Relaxed structures from a DFT study of Hf on Ga's site near the interface of amorphous HfO2 on amorphous InGa3Zn2O8

They can include metastable forms and reference structures, such as a clean host or a free molecule. Learned potentials proposed many of the starting structures, and made any amorphous part.

A periodic cell (Ga29Hf41In10O160Zn20, charge +1), relaxed in HSE06:
260
Lattice="11 0 0 0 11 0 0 0 25.96" pbc="T T T"
O 6.276 8.391 0.009
Ga 0.862 4.853 0.17
O 0.633 1.328 0.378
Ga 1.806 9.339 0.535
O 4.298 10.973 0.648
O 4.513 5.744 0.715
O 0.555 8.015 0.804
O 10.261 5.826 0.946
O 3.445 8.448 0.898
Zn 4.752 1.882 0.96
In 9.749 2.412 1.091
O 7.695 9.948 1.315
Zn 7.276 0.833 1.71
O 1.825 5.48 1.669
O 7.188 5.84 1.706
Zn 7.072 7.94 1.771
In 9.772 9.795 1.83
O 1.009 10.331 1.923
Ga 1.398 1.263 2.129
O 6.194 2.591 2.135
Zn 5.704 4.56 2.056
Ga 4.512 9.744 2.068
O 3.146 2.004 2.166
Ga 0.505 6.742 2.263
O 9.035 7.777 2.319
O 0.586 2.99 2.402
In 3.464 6.74 2.426
O 9.34 0.827 2.464
O 8.873 3.677 2.527
Ga 8.906 5.553 2.509
Zn 2.624 3.82 2.685
O 5.209 8.04 2.86
O 5.777 0.016 2.993
O 1.714 7.813 3.154
O 4.239 4.888 3.355
O 3.341 10.149 3.425
O 10.595 5.74 3.54
Zn 7.523 2.848 3.602
Zn 4.061 0.99 3.663
Ga 1.533 9.627 3.691
Ga 0.195 4.032 3.905
O 10.286 9.594 4.015
O 1.171 0.687 4.06
O 8.191 5.996 4.281
In 9.007 7.919 4.449
In 10.073 0.755 4.473
Ga 6.726 10.586 4.48
O 1.928 4.238 4.564
Ga 5.426 7.801 4.71
O 7.071 8.817 4.678
O 3.484 6.861 4.886
O 8.016 0.875 4.967
O 10.256 2.881 4.995
O 6.596 3.509 5.098
Ga 3.501 5.01 5.152
O 3.707 1.851 5.286
Ga 7.222 5.134 5.535
O 1.681 9.32 5.568
O 5.897 6.362 5.722
O 5.886 0.12 6.029
In 1.954 1.054 6.005
Ga 2.766 7.989 6.128
Zn 5.074 2.811 6.175
O 9.773 7.79 6.386
O 4.573 8.625 6.36
O 10.754 0.274 6.516
Zn 10.982 9.303 6.49
Ga 7.45 0.974 6.789
Ga 10.527 3.176 6.766
O 4.088 4.45 6.84
O 10.791 4.964 7.06
O 8.087 5.069 7.205
Ga 4.775 10.277 7.185
O 1.124 2.458 7.32
Ga 9.451 6.288 7.347
Zn 5.621 7.17 7.416
O 3.079 10.941 7.454
O 6.344 2.233 7.581
O 9.139 2.224 7.596
O 2.071 7.328 7.7
O 8.294 10.649 7.839
Zn 1.168 5.62 8.13
Ga 9.916 0.509 8.208
O 7.249 7.583 8.335
O 0.474 9.734 8.487
In 7.727 3.496 8.647
O 5.774 10.329 8.711
Ga 4.33 4.58 8.781
O 4.551 6.519 8.905
Ga 2.247 10.223 8.937
Zn 1.844 2.484 9.028
O 10.298 6.626 9.023
Ga 7.475 9.308 8.963
Zn 5.482 1.456 9.222
O 3.826 2.815 9.19
Ga 2.884 7.3 9.458
O 6.134 4.583 9.586
O 2.359 5.429 9.648
Ga 10.792 8.402 9.553
O 3.527 9.06 9.585
O 9.889 0.853 10.042
O 9.146 9.06 9.997
O 1.95 0.616 10.05
O 7.209 1.936 10.096
In 6.409 6.686 10.172
O 8.932 4.01 10.389
Ga 9.628 5.706 10.539
O 1.288 7.944 10.556
O 6.623 8.869 10.663
Ga 4.971 9.832 10.679
O 1.188 3.024 10.752
O 4.849 0.665 10.855
Ga 8.326 0.86 11.081
Zn 0.424 0.305 11.156
O 8.287 6.719 11.157
In 3.304 1.931 11.261
Ga 1.847 4.694 11.403
Zn 7.17 3.412 11.488
O 0.014 5.233 11.605
O 3.549 3.984 11.72
O 5.121 6.674 11.805
In 10.251 3.127 12.009
Hf 8.745 8.562 12.026
O 10.837 9.612 12.087
O 8.036 10.543 12.345
Ga 1.038 8.093 12.449
O 4.459 9.35 12.375
O 8.269 2.064 12.534
Ga 4.734 5.079 12.495
O 10.964 1.324 12.791
O 2.046 6.415 12.802
O 6.235 4.133 12.923
O 2.755 0.97 13.003
O 10.337 7.367 13.017
Zn 5.688 8.09 13.128
O 1.262 3.788 13.308
O 7.573 7.996 13.5
Zn 3.434 10.233 13.635
Zn 10.386 10.61 13.647
O 9.685 4.238 13.749
Hf 0.198 5.594 13.777
Hf 1.481 2.005 14.125
O 1.961 8.662 14.066
Hf 7.414 0.836 14.161
O 4.316 5.293 14.347
O 5.685 2.066 14.717
Hf 3.133 6.969 14.671
Zn 8.357 6.809 14.776
O 4.873 7.99 14.942
O 8.902 10.708 14.893
Hf 5.801 4.074 14.989
O 0.586 0.022 15.183
O 1.599 5.743 15.316
O 6.093 10.648 15.27
O 8.395 2.16 15.381
O 7.436 5.108 15.418
O 2.9 2.423 15.541
O 10.069 5.974 15.537
O 3.312 10.562 15.545
O 0.129 2.455 15.641
Hf 9.299 4.014 15.809
Hf 4.576 1.02 16.119
Hf 9.906 0.919 16.201
Hf 1.553 9.521 16.175
O 7.773 7.726 16.379
Hf 6.083 8.895 16.465
O 2.634 7.706 16.584
O 10.939 8.17 16.704
O 5.503 4.033 16.974
O 10.99 4.221 17.12
Hf 0.703 6.299 17.076
Hf 1.803 3.074 17.175
O 5.924 1.257 17.603
O 8.463 4.395 17.626
O 5.376 7.238 17.572
O 10.11 10.44 17.563
Hf 6.869 5.754 17.787
Hf 9.103 8.544 17.78
O 9.475 1.919 17.93
O 3.502 1.984 17.91
O 4.913 9.767 17.942
O 7.471 9.772 17.866
O 2.169 10.107 17.91
O 2.204 4.909 18.005
Hf 3.628 8.134 18.447
O 1.025 1.766 18.458
Hf 5.301 2.931 18.763
O 8.216 6.918 18.778
Hf 10.021 3.733 18.925
O 10.737 5.841 18.916
O 1.617 7.567 18.974
Hf 6.388 10.994 19.223
Hf 2.675 0.55 19.314
Hf 10.055 0.473 19.301
O 6.042 4.883 19.369
O 10.112 8.502 19.559
O 3.784 6.533 19.713
O 6.907 2.164 19.785
Hf 1.758 5.681 19.924
O 4.624 0.961 19.985
O 3.23 9.469 20.105
O 8.339 10.855 20.135
O 8.804 4.579 20.243
O 0.775 10.851 20.183
O 0.723 3.927 20.272
O 4.238 3.477 20.421
O 9.862 2.147 20.482
Hf 9.452 6.547 20.466
Hf 0.949 8.828 20.533
O 6.137 9.781 20.934
O 2.364 1.678 21.098
Hf 4.727 5.364 21.166
Hf 7.602 3.288 21.308
O 0.407 6.839 21.271
O 8.07 7.732 21.359
Hf 0.562 2.342 21.545
O 2.631 5.595 21.746
Hf 8.088 9.667 21.826
Hf 4.363 9.072 21.861
O 10.277 9.529 21.931
Hf 4.219 2.036 21.98
O 6.622 4.933 21.963
O 5.294 7.21 22.017
O 2.276 8.459 22.148
O 6.23 2.162 22.503
O 9.122 5.713 22.462
O 4.216 10.989 22.514
O 4.234 3.986 22.884
Hf 7.227 6.698 22.945
O 8.689 2.835 22.95
O 0.466 3.506 23.134
Hf 1.625 6.784 23.075
O 0.433 0.959 23.224
O 7.191 8.73 23.5
O 8.677 10.769 23.513
Hf 10.669 10.172 23.752
Hf 9.639 4.403 23.889
O 3.159 1.727 24.019
O 0.303 8.214 23.956
O 4.272 8.942 24.004
Hf 7.1 2.211 24.413
O 3.1 6.371 24.396
O 0.305 5.803 24.513
O 5.788 5.973 24.455
Hf 3.921 10.877 24.547
O 6.072 0.322 24.683
Hf 1.265 2.193 24.669
O 8.479 6.574 24.721
Hf 4.133 4.491 24.766
O 1.918 10.294 24.95
O 8.018 3.937 25.063
Hf 7.493 9.965 25.156
Hf 4.628 7.467 25.338
O 5.411 3.016 25.395
Hf 10.186 7.367 25.398
O 10.668 3.494 25.531
O 2.324 3.834 25.458
O 9.609 9.417 25.522
Zn 7.195 5.498 25.798
O 8.201 1.291 25.895

A periodic cell (Ga29Hf41In10O160Zn20, charge +1), relaxed in HSE06:
260
Lattice="11 0 0 0 11 0 0 0 25.96" pbc="T T T"
O 6.318 8.418 0.009
Ga 0.892 4.96 0.119
O 0.632 1.465 0.482
Ga 1.836 9.429 0.566
O 4.429 10.957 0.645
O 4.558 5.792 0.741
Zn 4.869 1.872 0.922
O 10.326 5.927 0.921
O 0.489 8.187 0.874
O 3.448 8.482 0.897
In 9.741 2.43 1.05
O 7.776 9.95 1.332
O 1.872 5.631 1.592
O 7.245 5.856 1.72
Zn 7.353 0.828 1.778
Zn 7.142 7.967 1.776
In 9.826 9.802 1.889
Zn 5.74 4.579 1.992
O 1.062 10.426 1.96
O 3.231 1.972 2.078
O 6.263 2.626 2.127
Ga 4.577 9.778 2.09
Ga 1.448 1.335 2.201
Zn 2.702 3.862 2.24
Ga 0.537 6.83 2.267
In 3.513 6.805 2.417
O 9.076 7.759 2.404
O 9.387 0.881 2.517
O 8.987 3.733 2.473
Ga 8.988 5.611 2.534
O 0.881 3.141 2.61
O 5.31 8.096 2.808
O 5.855 0.046 3.031
O 1.754 7.875 3.188
O 4.158 4.74 3.257
O 3.389 10.184 3.441
Zn 7.609 2.988 3.537
O 10.702 5.776 3.546
Zn 4.126 1.037 3.633
Ga 1.546 9.701 3.709
O 10.329 9.614 4.025
O 1.194 0.732 4.113
Ga 0.373 4.137 4.087
O 8.311 5.962 4.333
In 9.103 7.897 4.548
Ga 6.777 10.587 4.533
In 10.109 0.767 4.564
O 3.702 6.848 4.664
Ga 5.552 7.79 4.657
O 7.156 8.821 4.704
O 8.089 0.798 5.085
O 10.33 2.936 5.061
O 6.774 3.492 5.124
Ga 3.679 4.958 5.06
O 3.728 1.97 5.207
O 1.85 4.629 5.171
Ga 7.374 5.122 5.634
O 1.689 9.331 5.559
O 6.013 6.342 5.666
Ga 2.832 7.972 5.83
O 5.865 0.146 6.041
In 2.01 1.156 6.01
Zn 5.227 2.723 6.115
O 4.609 8.607 6.269
O 9.81 7.756 6.507
O 10.778 0.216 6.644
Zn 0.064 9.227 6.645
O 4.296 4.383 6.717
Ga 7.468 0.955 6.859
Ga 10.467 3.189 6.873
Zn 1.619 5.138 7.085
Ga 4.732 10.242 7.137
O 1.146 2.521 7.285
O 10.718 4.938 7.325
O 2.118 7.11 7.269
Zn 5.74 7.152 7.347
O 8.09 5.133 7.361
O 3.042 10.941 7.409
O 6.371 2.204 7.633
Ga 9.527 6.328 7.632
O 9.124 2.195 7.689
O 8.241 10.627 7.942
Ga 9.874 0.485 8.287
O 7.215 7.603 8.469
Ga 4.313 4.393 8.653
O 4.591 6.459 8.732
O 0.392 9.587 8.661
O 5.668 10.236 8.712
In 7.709 3.493 8.765
O 2.443 4.812 8.863
Ga 2.922 7.147 8.918
Ga 2.128 10.299 8.882
Zn 1.86 2.585 9.036
Ga 7.342 9.329 9.062
O 3.912 2.596 9.235
Zn 5.503 1.324 9.293
O 10.059 6.843 9.387
O 3.283 8.979 9.434
O 6.019 4.508 9.554
O 1.939 0.705 10.022
Ga 10.512 8.574 9.966
O 9.892 0.752 10.136
O 7.171 1.905 10.174
In 6.272 6.541 10.157
O 8.826 9.264 10.32
O 1.961 6.808 10.413
O 0.726 3.269 10.479
O 8.766 4.1 10.561
Ga 4.634 9.678 10.631
Ga 1.627 4.904 10.653
O 6.236 8.739 10.789
O 4.793 0.454 10.912
Ga 9.458 5.774 10.857
Ga 8.293 0.821 11.133
Zn 0.497 0.172 11.176
In 3.383 1.916 11.295
O 7.987 6.702 11.414
O 0.62 9.095 11.454
O 3.102 4.053 11.55
Zn 7.185 3.41 11.681
O 0.053 5.505 11.723
O 4.896 6.495 11.724
Ga 2.131 7.964 11.841
In 10.359 2.931 12.087
Hf 7.921 8.651 12.217
O 3.65 9.011 12.19
O 7.587 10.669 12.418
Ga 4.367 4.946 12.47
O 8.38 2.036 12.561
O 0.177 1.095 12.772
O 5.771 3.817 12.871
O 3.068 0.942 13.056
O 2.022 6.579 13.067
Zn 5.218 7.728 13.125
O 9.58 8.222 13.246
O 1.154 3.409 13.581
O 9.653 4.254 13.611
Zn 0.038 9.353 13.568
Hf 0.462 5.225 13.761
O 6.914 8.203 13.861
Zn 3.724 10.167 13.874
Hf 7.267 0.889 14.183
Hf 1.57 1.476 14.29
O 4.217 5.466 14.299
O 1.635 8.644 14.479
Zn 8.737 7.37 14.785
O 4.464 8.294 14.847
Hf 2.895 7.044 14.878
O 5.594 10.661 14.906
O 5.751 2.085 14.982
Hf 5.488 4.061 15.048
O 0.102 10.693 14.994
O 8.548 2.255 15.236
O 7.18 5.065 15.312
O 10.124 5.999 15.314
O 8.286 10.692 15.297
O 1.654 5.518 15.431
O 2.719 10.934 15.471
O 3.081 2.557 15.567
Hf 8.99 4.202 15.604
O 0.507 1.92 15.988
Hf 9.744 0.847 16.136
Hf 4.439 0.938 16.219
Hf 6.061 8.965 16.185
O 7.782 7.704 16.396
Hf 1.186 9.547 16.36
O 2.336 7.71 16.757
O 10.674 8.077 16.79
O 10.833 4.131 16.91
O 5.351 4.164 17.041
Hf 0.511 6.196 16.987
Hf 1.787 3.036 17.142
O 4.646 9.92 17.325
O 5.321 7.393 17.372
O 8.385 4.519 17.543
O 5.884 1.307 17.649
O 10.203 10.425 17.572
Hf 6.779 5.842 17.718
O 9.411 1.895 17.902
Hf 8.937 8.6 17.894
O 7.271 9.802 17.891
O 3.421 1.961 17.98
O 2.026 4.902 18.023
O 2.11 10.15 18.008
Hf 3.57 8.304 18.369
O 0.959 1.899 18.699
Hf 5.273 2.999 18.775
Hf 9.986 3.75 18.812
O 10.679 5.866 18.847
O 8.087 6.971 18.834
O 1.618 7.719 19.163
Hf 6.511 0.188 19.297
Hf 10.174 0.594 19.27
O 6.012 4.973 19.344
Hf 2.689 0.589 19.404
O 3.8 6.595 19.58
O 10.024 8.491 19.626
O 6.945 2.264 19.786
Hf 1.745 5.784 19.877
O 4.679 1.071 20.028
O 3.551 9.599 20.015
O 8.762 4.6 20.131
O 8.438 10.905 20.108
O 0.627 4.078 20.34
O 0.808 10.867 20.271
O 4.219 3.554 20.416
O 9.832 2.219 20.495
Hf 9.412 6.529 20.453
Hf 0.804 8.853 20.614
O 6.222 9.906 20.955
Hf 4.738 5.468 21.061
O 2.38 1.744 21.166
Hf 7.669 3.362 21.328
O 0.347 6.856 21.336
O 8.102 7.76 21.402
Hf 0.571 2.473 21.515
O 2.671 5.701 21.685
Hf 4.43 9.156 21.828
Hf 8.12 9.715 21.839
O 6.61 4.99 21.925
Hf 4.249 2.12 21.991
O 5.321 7.281 21.986
O 10.258 9.544 22.001
O 2.324 8.534 22.061
O 9.068 5.644 22.413
O 4.244 0.057 22.527
O 6.268 2.237 22.506
O 4.231 4.049 22.875
Hf 7.225 6.724 22.934
O 8.733 2.866 22.982
Hf 1.695 6.867 23.039
O 0.519 3.555 23.176
O 0.425 1.031 23.275
O 7.208 8.778 23.505
O 8.668 10.853 23.514
Hf 10.669 10.256 23.783
Hf 9.672 4.451 23.899
O 0.434 8.325 24.003
O 4.271 8.99 24.014
O 3.203 1.801 24.065
Hf 7.152 2.24 24.402
O 3.138 6.401 24.393
O 0.345 5.884 24.464
O 5.821 6.014 24.47
Hf 3.965 10.934 24.551
O 6.106 0.379 24.669
Hf 1.301 2.23 24.699
Hf 4.175 4.53 24.745
O 8.553 6.604 24.681
O 1.952 10.447 25.023
O 8.069 3.968 25.091
Hf 7.514 10.003 25.16
Hf 4.653 7.523 25.339
O 5.468 3.07 25.39
Hf 10.241 7.441 25.37
O 2.377 3.881 25.544
O 9.608 9.459 25.479
O 10.713 3.574 25.553
Zn 7.264 5.557 25.799
O 8.223 1.305 25.919

A periodic cell (Ga29Hf41In10O160Zn20, net moment 1 μB), relaxed in HSE06:
260
Lattice="11 0 0 0 11 0 0 0 25.96" pbc="T T T"
Ga 0.893 4.957 0.124
O 0.638 1.463 0.468
Ga 1.847 9.418 0.558
O 4.427 10.959 0.633
O 4.563 5.789 0.724
O 0.55 8.13 0.826
Zn 4.867 1.875 0.933
O 10.323 5.915 0.916
O 3.466 8.483 0.888
In 9.739 2.431 1.048
O 7.763 9.961 1.323
O 1.878 5.615 1.597
O 7.248 5.862 1.718
Zn 7.348 0.837 1.78
Zn 7.148 7.972 1.78
In 9.815 9.818 1.893
O 1.044 10.408 1.936
Zn 5.759 4.575 2.018
O 3.227 1.972 2.074
O 6.273 2.622 2.122
Ga 4.58 9.78 2.087
Ga 1.442 1.329 2.195
Zn 2.703 3.857 2.277
Ga 0.538 6.824 2.261
In 3.516 6.805 2.414
O 9.094 7.774 2.382
O 9.38 0.888 2.51
O 8.974 3.725 2.47
Ga 8.985 5.599 2.536
O 0.871 3.141 2.6
O 5.317 8.095 2.798
O 5.841 0.044 3.03
O 1.75 7.874 3.178
O 4.17 4.749 3.256
O 3.373 10.181 3.418
O 10.697 5.775 3.539
Zn 4.112 1.028 3.639
Zn 7.629 2.937 3.564
Ga 1.53 9.698 3.703
O 10.339 9.62 4.021
O 1.196 0.733 4.09
Ga 0.374 4.137 4.086
O 8.303 5.973 4.32
In 9.112 7.902 4.543
Ga 6.775 10.597 4.533
In 10.111 0.774 4.566
O 3.704 6.862 4.659
Ga 5.557 7.798 4.654
O 7.163 8.829 4.69
O 8.078 0.836 5.064
O 10.32 2.949 5.059
O 6.759 3.503 5.116
Ga 3.692 4.974 5.065
O 3.724 1.965 5.209
O 1.859 4.639 5.153
Ga 7.373 5.126 5.627
O 1.693 9.341 5.557
O 6.01 6.347 5.667
Ga 2.837 7.982 5.835
In 2.003 1.143 6.013
O 5.879 0.143 6.055
Zn 5.221 2.726 6.115
O 4.615 8.611 6.274
O 9.808 7.765 6.509
O 10.789 0.23 6.641
Zn 0.065 9.235 6.647
O 4.294 4.388 6.725
Ga 7.481 0.973 6.858
Ga 10.464 3.196 6.873
Zn 1.622 5.128 7.076
Ga 4.737 10.245 7.147
O 1.159 2.552 7.271
O 10.718 4.947 7.326
O 2.118 7.11 7.265
Zn 5.745 7.16 7.35
O 8.085 5.139 7.36
O 3.049 10.944 7.425
O 6.367 2.21 7.637
Ga 9.526 6.334 7.633
O 9.123 2.197 7.693
O 8.248 10.635 7.942
Ga 9.887 0.486 8.299
O 7.216 7.608 8.483
Ga 4.316 4.397 8.658
O 4.598 6.463 8.739
O 0.376 9.603 8.673
O 5.668 10.225 8.734
In 7.709 3.501 8.765
O 2.449 4.835 8.867
Ga 2.916 7.133 8.918
Ga 2.124 10.298 8.89
Zn 1.852 2.571 9.029
Ga 7.354 9.337 9.059
O 3.905 2.602 9.239
Zn 5.495 1.328 9.289
O 10.052 6.845 9.397
O 3.271 8.972 9.456
O 6.02 4.505 9.583
O 1.936 0.707 10.037
Ga 10.509 8.576 9.976
O 9.878 0.768 10.158
O 7.16 1.91 10.178
In 6.266 6.546 10.167
O 8.821 9.27 10.336
O 1.949 6.812 10.418
O 0.725 3.271 10.472
O 8.772 4.09 10.583
Ga 1.624 4.905 10.648
Ga 4.637 9.684 10.623
O 6.226 8.729 10.822
O 4.794 0.46 10.92
Ga 9.452 5.777 10.86
Ga 8.272 0.819 11.141
Zn 0.484 0.181 11.184
In 3.376 1.919 11.293
O 7.982 6.698 11.433
O 0.618 9.104 11.474
O 3.093 4.057 11.557
Zn 7.149 3.405 11.665
O 0.047 5.496 11.729
O 4.884 6.498 11.736
Ga 2.136 7.97 11.836
In 10.327 2.938 12.055
Hf 7.915 8.65 12.225
O 3.651 9.019 12.2
O 7.576 10.665 12.433
Ga 4.354 4.951 12.48
O 8.344 2.037 12.573
O 0.163 1.122 12.776
O 5.758 3.821 12.884
O 3.063 0.947 13.062
O 2.019 6.587 13.07
Zn 5.213 7.758 13.11
O 9.575 8.22 13.256
O 1.173 3.416 13.594
O 9.662 4.238 13.621
Zn 0.043 9.349 13.557
Hf 0.464 5.219 13.76
O 6.907 8.213 13.88
Zn 3.714 10.177 13.871
Hf 7.261 0.891 14.185
Hf 1.562 1.491 14.281
O 4.205 5.46 14.313
O 1.633 8.648 14.488
Zn 8.742 7.372 14.79
Hf 2.893 7.045 14.878
O 4.464 8.29 14.852
O 5.586 10.66 14.904
O 5.747 2.083 14.988
Hf 5.479 4.058 15.049
O 0.092 10.689 14.99
O 8.546 2.252 15.244
O 7.175 5.061 15.319
O 10.122 5.996 15.316
O 8.276 10.691 15.306
O 1.652 5.522 15.433
O 2.713 10.938 15.475
O 3.088 2.562 15.575
Hf 8.988 4.199 15.602
O 0.51 1.912 15.993
Hf 9.742 0.842 16.134
Hf 4.436 0.932 16.22
Hf 6.062 8.959 16.17
O 7.782 7.699 16.398
Hf 1.186 9.551 16.356
O 2.334 7.709 16.759
O 10.671 8.076 16.789
O 10.835 4.127 16.909
O 5.352 4.16 17.047
Hf 0.509 6.197 16.983
Hf 1.789 3.034 17.143
O 4.645 9.913 17.318
O 5.324 7.388 17.371
O 8.387 4.516 17.543
O 10.204 10.423 17.572
O 5.883 1.301 17.651
Hf 6.779 5.837 17.715
O 9.413 1.891 17.903
Hf 8.935 8.598 17.895
O 7.271 9.798 17.896
O 3.42 1.958 17.984
O 2.028 4.899 18.022
O 2.112 10.149 18.007
Hf 3.573 8.303 18.364
O 0.958 1.897 18.701
Hf 5.275 2.995 18.777
Hf 9.989 3.746 18.808
O 10.68 5.864 18.843
O 8.088 6.966 18.832
O 1.621 7.719 19.163
Hf 6.515 0.185 19.3
Hf 10.179 0.592 19.269
O 6.013 4.97 19.344
Hf 2.693 0.585 19.406
O 3.801 6.592 19.579
O 10.026 8.489 19.624
O 6.95 2.261 19.784
Hf 1.747 5.783 19.874
O 4.683 1.069 20.028
O 3.559 9.597 20.012
O 8.763 4.595 20.124
O 8.443 10.903 20.107
O 0.627 4.077 20.334
O 0.813 10.863 20.269
O 4.22 3.552 20.416
Hf 9.414 6.524 20.448
O 9.832 2.215 20.497
Hf 0.805 8.849 20.615
O 6.228 9.905 20.958
Hf 4.74 5.465 21.062
O 2.381 1.746 21.163
Hf 7.674 3.361 21.328
O 0.349 6.851 21.33
O 8.108 7.757 21.396
Hf 0.571 2.474 21.515
O 2.671 5.695 21.681
Hf 4.434 9.153 21.828
Hf 8.13 9.71 21.84
O 6.613 4.986 21.921
Hf 4.249 2.12 21.995
O 5.327 7.279 21.98
O 10.265 9.548 21.996
O 2.328 8.528 22.058
O 9.071 5.636 22.399
O 4.242 0.055 22.52
O 6.27 2.233 22.498
O 4.237 4.051 22.875
Hf 7.233 6.719 22.931
O 8.73 2.87 22.985
Hf 1.696 6.86 23.04
O 0.513 3.558 23.168
O 0.429 1.031 23.266
O 7.229 8.77 23.505
O 8.681 10.847 23.512
Hf 10.681 10.253 23.785
Hf 9.665 4.46 23.908
O 0.423 8.315 23.982
O 4.283 8.989 24.007
O 3.2 1.797 24.053
Hf 7.15 2.236 24.401
O 3.148 6.408 24.381
O 0.349 5.879 24.461
O 5.831 6.012 24.459
Hf 3.963 10.931 24.548
O 6.108 0.371 24.651
Hf 1.3 2.237 24.691
Hf 4.18 4.532 24.75
O 8.568 6.568 24.669
O 1.95 10.429 25.003
O 8.066 3.959 25.098
Hf 7.521 10.009 25.161
Hf 4.665 7.522 25.339
O 5.465 3.06 25.378
Hf 10.246 7.437 25.37
O 10.712 3.571 25.547
O 2.374 3.887 25.517
O 9.62 9.453 25.483
Zn 7.26 5.552 25.801
O 8.228 1.293 25.899
O 6.339 8.407 25.953
